## Fm-3m TiC(100) on P21/c NdCuS2(110)
r2SCAN+rVV10 results
remark: this method failed a lab check: work of separation
interface separation energy: 1.00 J/m2

## orthorhombic LiC(101)/tetragonal Rb2HgO2(101) stack, fit 2
r2SCAN+rVV10 results
interface separation energy: 0.651 J/m2
shortest nearest-neighbor distance across the interface: 1.90 angstrom
interface dipole: 1.31 eV

## orthorhombic KCuO2(110)/orthorhombic CsO(011) stack
r2SCAN+rVV10 results
interface separation energy: 0.343 J/m2
shortest nearest-neighbor distance across the interface: 2.79 angstrom
interface dipole: 0.895 eV

## I4/mmm TiAl3(001) on P4/mmm NbIr(100), fit 3
r2SCAN+rVV10 results
interface separation energy: 4.92 J/m2
shortest nearest-neighbor distance across the interface: 2.38 angstrom
CPD: -0.220 eV

## Ti3Ir on Al2O3
r2SCAN with HSE06 band edges results
remark: a learned potential made the glass; doubtful
hole barrier height: 4.61 eV

## cubic Ca2Ta2O7(110)/cubic HfO2(110) stack
r2SCAN+rVV10 results
interface separation energy: 1.70 J/m2
shortest nearest-neighbor distance across the interface: 1.97 angstrom
interface dipole: 0.117 eV

## orthorhombic NaMgF3(010) grown on tetragonal Cu2ZnSnS4(001), fit 4
r2SCAN+rVV10 with HSE06 band edges results
valence band lineup (NaMgF3 measured from Cu2ZnSnS4): -4.65 eV
conduction band lineup (NaMgF3 measured from Cu2ZnSnS4): 3.63 eV

## interface of InSb with In0.5Ga0.5Sb, coherently strained to (001)-oriented In0.5Ga0.5Sb
HSE06 with spin–orbit coupling results
conduction band lineup (In0.5Ga0.5Sb measured from InSb): -0.0159 eV
valence band lineup (InSb measured from In0.5Ga0.5Sb): 0.140 eV
calculated band gap E_g of InSb: 0.117 eV
calculated band gap E_g of In0.5Ga0.5Sb: 0.241 eV

## tetragonal SeO2(100)/hexagonal GaN(11-20) stack
r2SCAN+rVV10 results
interface separation energy: 0.667 J/m2
shortest nearest-neighbor distance across the interface: 1.83 angstrom
interface dipole: -0.0330 eV

## Fd-3m LuIr2(111) on P63/mmc CaIn2P2(0001)
r2SCAN+rVV10 results
remark: this method failed a lab check: work of separation
interface separation energy: 2.81 J/m2

## BaCd on Al2O3
r2SCAN results
remark: a learned potential made the glass
work function Φ of the detached electrode: 2.27 eV
rigid work of separation: 2.10 J/m2

## cubic Li(110)/orthorhombic FeAl3Si2(110) stack
r2SCAN+rVV10 results
interface separation energy: 1.86 J/m2
shortest nearest-neighbor distance across the interface: 2.41 angstrom
CPD: -1.24 eV

## cubic Cu(111)/rhombohedral BaSnF6(11-20) stack
r2SCAN+rVV10 results
remark: this method failed a lab check: work of separation
interface separation energy: 0.381 J/m2

## cubic ZnTe(110) grown on cubic Mg3P2(110)
r2SCAN+rVV10 with HSE06 band edges results
valence band lineup (ZnTe measured from Mg3P2): 0.815 eV
conduction band lineup (ZnTe measured from Mg3P2): 0.618 eV

## interface between Zn(0001) and ZrO2(001) (baddeleyite structure)
r2SCAN+rVV10 results
remark: this method failed a lab check: a work of adhesion's change between two substrates
work of interfacial separation per unit area: 0.640 J/m2
adhesion work (no more than twice the surface energy of the metal): 0.640 J/m2
wetting angle θ: 83.8 deg

## hexagonal Ta4AlC3(0001)/orthorhombic Bi2GeO5(100) stack
r2SCAN+rVV10 results
remark: this method failed a lab check: work of separation
interface separation energy: 4.24 J/m2

## hexagonal ZnO(11-20)/tetragonal AlGaAs2(112) [zincblende (110)] stack
r2SCAN+rVV10 results
interface separation energy: 1.16 J/m2
shortest nearest-neighbor distance across the interface: 1.81 angstrom
interface dipole: 0.288 eV

## tetragonal Sn(101)/cubic Mo3Ga(111) stack
r2SCAN+rVV10 results
interface separation energy: 3.26 J/m2
shortest nearest-neighbor distance across the interface: 2.75 angstrom
CPD: 0.108 eV

## cubic PbSe(110)/rhombohedral RbHoS2(10-14) stack
r2SCAN+rVV10 results
interface separation energy: 0.472 J/m2
shortest nearest-neighbor distance across the interface: 2.93 angstrom
interface dipole: 0.689 eV

## Pm-3m RuAl(110) on Pnma AlO2H(100), fit 2
r2SCAN+rVV10 results
shortest nearest-neighbor distance across the interface: 2.41 angstrom
interface dipole: 1.41 eV

## rhombohedral NaYS2(10-14)/cubic Na2S(111) stack, fit 2
r2SCAN+rVV10 results
interface separation energy: 0.491 J/m2
shortest nearest-neighbor distance across the interface: 2.68 angstrom
interface dipole: 1.23 eV

## hexagonal Na3Sb(0001)/rhombohedral Al2O3(01-12) stack, fit 2
r2SCAN+rVV10 results
interface separation energy: 0.770 J/m2
shortest nearest-neighbor distance across the interface: 2.18 angstrom
interface dipole: -1.16 eV

## I-42d CuInTe2(110) on R-3c In5Cl9(01-12)
r2SCAN+rVV10 results
interface separation energy: 0.261 J/m2
shortest nearest-neighbor distance across the interface: 2.65 angstrom
interface dipole: 0.00584 eV

## cubic BaZrO3(100) grown on cubic MgSe(100)
r2SCAN+rVV10 with HSE06 band edges results
valence band lineup (BaZrO3 measured from MgSe): -2.23 eV
conduction band lineup (BaZrO3 measured from MgSe): -0.0881 eV